formula	space group	case	method	remark	highest zone-center phonon frequency [cm⁻¹]
ordered Cd0.5Hg0.5Se	P-4m2	(001) biaxial strain, ε∥ = -4.5%, ε⊥ = 0	DFT (PBE)	without LO-TO splitting	195